Computed values

compound, system, method, remark, thermochemical threshold at 0 K [eV]
the gas-phase dissociative ionization e⁻ + CFClBrI → CClBrI + F⁺ + 2 e⁻, -, B2GP-PLYP-D3(BJ)//ωB97X-D3(BJ), this method's mean absolute error is over its lab check's limit, 21.65
gas-phase EI fragmentation WClBr4 + e⁻ → [WBr4]⁺ + Cl + 2e⁻, -, r2SCAN-D4//ωB97X-D3(BJ), not checked against measurements, 10.48
the gas-phase dissociative ionization e⁻ + Si(OMe)3(OPh) → Si(OMe)3⁺ + OPh + 2 e⁻, -, ωB97M-V//ωB97X-D3(BJ), not checked against measurements, 10.59
gas-phase ion-pair formation e⁻ + AsH2(OMe) → AsH(OMe)⁺ + H⁻ + e⁻, -, CCSD(T)//ωB97X-D3(BJ), not checked against measurements, 10.15
gas-phase dissociative electron attachment e⁻ + GeHMeCl → GeMeCl⁻ + H, -, r2SCAN-D4//ωB97X-D3(BJ), not checked against measurements, 0.84
gas-phase ion-pair formation e⁻ + BMe2(NSi2H6) → BMe(NSi2H6)⁺ + CH3⁻ + e⁻, -, ωB97M-V//ωB97X-D3(BJ), not checked against measurements, 9.68
electron-induced loss of a singly charged bromine cation from gas-phase SiClBrI2 leaving neutral SiClI2 and 2 free electrons, -, ωB97M-V//ωB97X-D3(BJ), not checked against measurements, 15.38
SF4⁻ formation by electron attachment to gas-phase SF4Br with loss of a neutral bromine atom, -, B2GP-PLYP-D3(BJ)//ωB97X-D3(BJ), "not checked against measurements; a species has a lower, rearranged form; the neutral has a lower form", -2.45
NH2⁻ formation from Sn(NH2)2 by gas-phase DEA with loss of neutral Sn(NH2), -, B2GP-PLYP-D3(BJ)//ωB97X-D3(BJ), not checked against measurements, 2.56
gas-phase dissociative ionization e⁻ + SnMe3(OCH2CF3) → SnMe2(OCH2CF3)⁺ + CH3 + 2 e⁻, -, r2SCAN-D4//ωB97X-D3(BJ), not checked against measurements, 9.24
electron-induced loss of a singly charged fluorine cation from gas-phase AlFI leaving neutral AlI and 2 free electrons, -, ωB97M-V//ωB97X-D3(BJ), not checked against measurements, 21.96
gas-phase dissociative electron attachment e⁻ + SeH(NMe2) → Se(NMe2)⁻ + H, -, B2GP-PLYP-D3(BJ)//ωB97X-D3(BJ), not checked against measurements, 1.26
gas-phase dissociative electron attachment e⁻ + Ni(CO)3(NMe3) → Ni(CO)3⁻ + NMe3, -, PBE0-D3(BJ)//ωB97X-D3(BJ), not checked against measurements, -0.49
gas-phase dissociative ionization e⁻ + nPrSH → CH3CH2CH2S + H⁺ + 2 e⁻, parent molecule: 1-propanethiol, B2GP-PLYP-D3(BJ)//ωB97X-D3(BJ), not checked against measurements, 17.13
gas-phase dissociative ionization e⁻ + Ir(Me-amd)(C2H4) → Ir(C2H4)⁺ + Me-amd + 2 e⁻, "Me-amd: N,N'-dimethylacetamidinato", r2SCAN-D4//ωB97X-D3(BJ), not checked against measurements, 11.13
SnBr⁻ formation by electron attachment to gas-phase SnFBr with loss of a neutral fluorine atom, -, r2SCAN-D4//ωB97X-D3(BJ), not checked against measurements, 3.57